r2SCAN meta-GGA run on hafnium zirconium tin telluride (HfZrSn2Te8), free-standing 2D crystal, in-plane strain: +1.5%, biaxial finished: mean distance to the nearest neighbour = 2.909 Å, height between the outermost atoms = 3.593 Å, shortest distance from Hf to its first shell of neighbours = 2.851 Å, longest distance from Hf to its first shell of neighbours = 2.977 Å
DFT-LDA run on VCl2 (vanadium(II) chloride) (space group C2/m), [010], [001] shear strain component = +3% finished: net magnetic moment = 0.00 μB/atom